(102̄)-oriented Sn₁₅CH₆₄ surface (P1) by r2SCAN+rVV10 => surface energy 0.09 J/m2
(103̄)-oriented ordered Sc₃Te₀.₅Se₁.₅ surface (P2₁/m) by r2SCAN => surface energy 0.78 J/m2
HfZr2N (Cmc21), (010) surface by r2SCAN+rVV10 => surface energy 2.02 J/m2
(112̄0)-oriented Al₂Co₁₅Pr₂ surface (R3̄m) by r2SCAN => surface energy 1.91 J/m2
(111)-oriented Sn₇Pb surface (P4̄3m) by r2SCAN => surface energy 0.65 J/m2
(011̄3)-oriented hexagonal Sb₂Te surface by r2SCAN+D4 => surface energy 0.43 J/m2
(1̄11)-oriented PdNi₇Si₈ surface (P1̄), spin-paired calculation by r2SCAN => surface energy 1.65 J/m2
(221)-oriented AlLa₃O surface (Pm3̄m) by r2SCAN+rVV10 => surface energy 1.24 J/m2
SrCdGa3 (I-4m2), (103) surface by r2SCAN => surface energy 0.84 J/m2
(101)-oriented Pt₃Fe₂ surface (Fdd2) by r2SCAN => surface energy 1.85 J/m2
(023)-oriented TiSc₂O₅ surface (Cmc2₁) by r2SCAN => surface energy 1.05 J/m2
BaMg2P2 (P-3m1), (20-21) surface by r2SCAN+rVV10 => surface energy 0.80 J/m2